In the lab, SnO2 (rutile, P42/mnm) shows a band gap of 3.5 eV. Calculations on SnO₂ (P3₁21) with GLLB-SC yield a theoretical band gap of 3.74 eV. With DFT-LDA, we obtain for As₂SbTe₂S (P3̄m1) a volume of 24.0 Å³ per atom. Calculations on 2H-CaGe₂ (biaxially strained by +3% in the (0001) plane, cell otherwise fixed) with GGA-PBE yield a density of states within about 0.2 eV of the Fermi level of 0.132 states/eV per atom, an energy relative to the unstrained cell of 16.37 meV/atom and a mean in-plane stress, positive in tension of 3.352 GPa. With PET-MAD-S 1.6 (machine-learned potential), we obtain for A15 Mo₃Pt (biaxially strained by +2% in the (111) plane, cell otherwise fixed) an energy relative to the unstrained cell of 17.04 meV/atom and a mean in-plane stress, positive in tension of 8.638 GPa. With GGA-PBE, we obtain for BeY3PS4 (P-43m) (-4.5% biaxial strain in the (001) plane) a volume of 21.6 Å³ per atom. With r2SCAN+rVV10, we obtain for Pb₃Ti₂SnO₉ (Cm) (remark: doubtful: it includes the strain energy of another functional's geometry) a formation energy of -2.32 eV per atom. Calculations on BaSrTi₂O₆ (Amm2) (uniaxially strained by -1.5% along [010]) with GGA-PBE yield a volume of 13.0 Å³ per atom. With MACE-MPA-0 (machine-learned potential), we obtain for AlInO₃ (R3c) (uniaxially strained by -4.5% along [112̄0]) (remark: without LO-TO splitting) a highest zone-center phonon frequency of 679 cm⁻¹. With GGA-PBE, we obtain for CrAu₄ (I4/m) (AFM, alternating (101) planes) a volume of 17.4 Å³ per atom. With r2SCAN+rVV10, we obtain for BaHfTi₂O₇ (Imma) (at 4 GPa) a theoretical band gap of 3.04 eV. Calculations on La2YAlO6 (P4/mmm) with MACE-MPA-0 (machine-learned potential) yield a volume of 13.6 Å³ per atom. Calculations on Na₂Mn₂AsSb (P4mm) ((001)-plane biaxial strain: -0.75%) with PET-OMat-S (machine-learned potential) (remark: doubtful: it relaxed to a cell whose proportions differ from the given one's by over 8%) yield an energy relative to the unstrained cell of 0.404 meV/atom and a mean in-plane stress, positive in tension of -0.480 GPa.